When YMgB14 (Imma) is calculated with DFT-r2SCAN, the yttrium electric field gradient (V_zz) is 7.44 ×10²¹ V/m², the asymmetry parameter of the electric field gradient at Y is 1, the magnesium electric field gradient (V_zz) is 3.16 ×10²¹ V/m², the asymmetry parameter of the electric field gradient at Mg is 0.99, the magnitude of the Mg quadrupole coupling constant is 15.2 MHz and the highest Mg NQR frequency is 4.03 MHz.
We ran DFT-r2SCAN on Sr2PdP2 (C2/m) and found that its DOS at E_F is 0.36 per eV per atom.
When CoGaCrO4 (P4122) is calculated with DFT-HSE06, the largest sphere-integrated Co moment magnitude is 2.62 μ_B and the largest sphere-integrated Cr moment magnitude is 2.46 μ_B.
We ran DFT-r2SCAN on La4Mg3Ga (P4/mmm) and found that its average Bader charge of La is 0.80 e, its average Bader charge of Mg is -0.57 e and its average Bader charge of Ga is -1.50 e.
When recoil-free γ-ray resonance absorption by europium-151 in EuAg2Zn3 (P6/mmm) is calculated with DFT-r2SCAN, the δ(Eu) relative to EuF3 is -8.6 mm/s, the quadrupole coupling eQV_zz at the Eu site is 9.35 mm/s, the europium electric field gradient (V_zz) is 7.44 ×10²¹ V/m² and the asymmetry parameter of the electric field gradient at Eu is 0.00.
We ran DFT-r2SCAN on Ba3Pd4Zn7 (C2/m) and found that its first-neighbor distance r(Pd–Zn) is 2.55 Å, its NN Zn–Zn separation is 2.58 Å, its first-neighbor distance r(Ba–Pd) is 3.14 Å and its first-neighbor distance r(Ba–Zn) is 3.23 Å.
When K2MgI2Br2 (C2/m) is calculated with r²SCAN+rVV10, the atomic volume is 35.1 Å^3/atom.
When Sr2PdCu (P21/m) is calculated with DFT-r2SCAN, the Sr 4d contribution to N(E_F) in states per eV per Sr atom is 0.43, the Pd 4d contribution to N(E_F) in states per eV per Pd atom is 0.11 and the Cu 3d contribution to N(E_F) in states per eV per Cu atom is 0.050.
When LaPt2Ga5 (Immm) is calculated with DFT-r2SCAN, the ω_p is 5.03 eV, the root-mean-square Fermi velocity is 8.06 ×10⁵ m/s, the ρλ is 16.6 ×10⁻¹⁶ Ω m², the ħω_p,min is 4.12 eV, the highest plasma frequency ω_p in any direction is 5.64 eV and the product of resistivity and electron mean free path along the most favourable axis is 14.2 ×10⁻¹⁶ Ω m².
We ran DFT-HSE06 on Na14Cd2O9 (P-3) and found that its calculated electronic band gap is 2.89 eV.
When EuPtSbO6 (P-31c) is calculated with DFT-r2SCAN, the first-neighbor distance r(Sb–O) is 2.00 Å, the first-neighbor distance r(Pt–O) is 2.01 Å and the first-neighbor distance r(Eu–O) is 2.36 Å.
We ran DFT-r2SCAN on Ti3NbFe4 (P4/mmm) and found that its ΔE_f is -0.14 eV/atom.
We ran r²SCAN+rVV10 on Pt2IrO6 (C2/m) and found that its atomic volume is 11.7 Å^3/atom.
We ran DFT-r2SCAN on Ti4Ni3Pd (R-3m) and found that its ε_2^inter(3 eV) is 20 and its ε_2^inter(5 eV) is 9.7.
When KBaVO4 (Pnma) is calculated with DFT-HSE06, the calculated electronic band gap is 5.64 eV.
We ran r²SCAN+U on NaFe(SeO4)2 (C2/m) and found that its C44 is 33.8 GPa, its C55 is 21.5 GPa, its C66 is 35.1 GPa, its C15 is -13.7 GPa, its C25 is -7.7 GPa and its C35 is -4.8 GPa.